DFT results

Pd2Te3 (P-3m1) / HSE06 hybrid DFT / density of states within about 0.4 eV of the Fermi level: 0.434 states/eV per atom
Heusler TiCo2Al, mercury incorporated on the aluminum sublattice, 1 in every 8 substituted / r2SCAN meta-GGA / substitution energy: 2.82 eV
Sr2CN2F2 (P-3m1), (11-20) surface, 4.0 Å film / r2SCAN+D4 / electron affinity: 1.06 eV
Hf3S5Te (P3m1, #156), bismuth incorporated on the tellurium sublattice, 1 in every 4 substituted / rev-vdW-DF2 (remark: doubtful: it includes the strain energy of another functional's geometry) / substitution energy: 1.24 eV
magnesium methanide (110) surface (Fm-3m, #225), 15.3 Å thick film / PBEsol+D3(BJ) / ionization potential: 4.03 eV
ZrAgGe2 (P4/nmm) / r2SCAN meta-GGA / density of states within about 0.4 eV of the Fermi level: 0.385 states/eV per atom
Sm2BiO2 (I4/mmm), (101) surface, 3.8 Å film / DFT (PBEsol) / work function: 3.66 eV
hafnium digermanide (100) surface (Cmcm, #63), 9.5 Å thick film / r2SCAN meta-GGA (remark: doubtful: the cell's symmetry or starting geometry may have kept it from a lower structure) / distance between the film's outermost nuclei: 7.780 Å
La3CrAl3Ge2 (P-62m, #189) / DFT (PBEsol) / bulk modulus: 76 GPa
Cu2ZnGeS2Te2 (Fmm2, #42), bismuth incorporated on the germanium sublattice, 1 in every 4 substituted / r2SCAN meta-GGA / substitution energy: 0.46 eV
W2Ga2Al7, (010)-oriented film, slab thickness of about 12 Å, indexed in the ordered cell, Ga atoms nearest the surface replaced with Cd / BEEF-vdW / work function: 3.79 eV
NbPt6Ni2 (001) surface (C2/m, #12), 11.5 Å thick film / r2SCAN meta-GGA / surface energy: 2.09 J/m²
orthorhombic yttrium indate (001) surface, 10.9 Å thick film / HSE06 hybrid DFT / calculated smallest direct gap: 3.369 eV
CrMn3Ni2 (Amm2, #38) / MEAM (force field) / elastic Debye temperature: 377.4 K
CoGa2 (100) surface (I4/mmm, #139), 7.9 Å thick film / DFT (PBEsol) / surface energy: 1.48 J/m²
Cd3HgSe2S2 (Amm2) / HSE06 hybrid DFT / formation energy: -0.62 eV per atom
ScPdNiSi3 (C2/m, #12), indium incorporated on the palladium sublattice, 1 in every 8 substituted / HSE06 hybrid DFT / density of states within about 0.4 eV of the Fermi level: 0.287 states/eV per atom
Sr4Ni4SbAs3N2 (P1, #1) / MACE-MPA-0 (machine-learned potential) / bulk modulus: 49 GPa
Ba8AuIn2 (001) surface (C2/m, #12), 22.7 Å thick film / r2SCAN meta-GGA (remark: doubtful: the cells may differ in a second way, such as a distortion that only some of them made, so their differences needn't come from the stated change) / work function: 2.13 eV
Zr2TiCN2 (P3m1, #156), hafnium incorporated on the zirconium sublattice (next to 3 C and 3 N), 1 in every 8 substituted / vdW-DF-cx / density of states within about 0.4 eV of the Fermi level: 0.328 states/eV per atom
ScNiGa2 (001) surface (Cmcm, #63), 9.6 Å thick film / HSE06 hybrid DFT / density of states within about 0.2 eV of the Fermi level: 0.444 states/eV per atom
Sc3NiGa3Ge2 (P-62m), (10-10) surface, 11.4 Å film / HSE06 hybrid DFT / work function: 3.59 eV
CaCrF5 (C2/m, #12) / r2SCAN meta-GGA / largest spin moment on one atom: 2.833 μB
CuIn4 (C2/m, #12), neutral nitrogen interstitial, indium-rich, 30 atoms/cell / HSE06 hybrid DFT (remark: doubtful: it includes the strain energy of another functional's geometry) / formation energy: 1.33 eV